Computed values

* orthorhombic AgMo in Pmma: PBEsol volume 15.8 Å^3/atom
* monoclinic Cu₇InO₄ in C2/m, ε_biax = +1.5% in the (001) plane: PBE strain energy 0.483 meV/atom, mean biaxial stress (tension positive) 0.559 GPa
* Mg2Cd3Zn3O8 in P3m1, -1.2% biaxial strain in the (11-20) plane: PBEsol perpendicular strain ε⊥ along the (112̄0) normal 1.545 %
* monoclinic Fe₃LiRb₂F₁₂ in C2/m: r²SCAN maximum site-projected spin moment 4.270 Bohr magnetons
* orthorhombic FeS in Pnma: r²SCAN computed VBM–CBM gap 0.00 eV [experimental value: FeS (phase not stated): band gap 0.1 eV]
* orthorhombic SnMnCu₂ in Cmcm, -2.25% biaxial strain in (100), no Poisson relaxation: WC computed VBM–CBM gap 0.00 eV
* trigonal ordered CuIn₀.₅Al₀.₅Se₂ in P3̄m1: PBEsol CBM effective mass 0.13 m_0
* monoclinic Zr₂HfN₃ in P2₁/m: PBE volume 12.0 Å^3/atom
* Ag3CuPd2Sn2 in Amm2, on the lattice of Ag3CuNi2Sn2: PBEsol (remark: doubtful) mean density of states in a window of roughly ±0.2 eV centred on EF 0.324 states/eV per atom
* monoclinic Al₃Ni₈Mg₇ in C2/m: PBE magnetization M 0.00 μB/atom
* trigonal PbGe₇ in P3m1: PET-MAD-S 1.6 (machine-learned potential) bulk modulus B0 54 GPa
* tetragonal PtRb₂Cl₄ in P4/mmm: PBEsol volume 32.1 Å^3/atom
* orthorhombic PdNi₂TaTi₂Ge₃ in Amm2, ε_biax = -1.5% in the (001) plane: PBEsol volume 14.0 Å^3/atom
* trigonal Al₂In₄PSb₅ in P3m1: SevenNet-0 (machine-learned potential) modulus of rigidity (Hill average) 12.49 GPa, isotropic Young's modulus in the Voigt–Reuss–Hill (VRH) scheme 34.12 GPa, C11 55.44 GPa, C12 33.91 GPa, C13 33.35 GPa, C33 71.62 GPa
* tetragonal V₂SrC₂ in P4mm, moments aligned ferromagnetically: PBEsol magnetization M 0.08 μB/atom
* pyrolusite (MnO₂), ε_biax = +1.2% in the (001) plane: PBEsol perpendicular strain ε⊥ along the (001) normal -0.826 %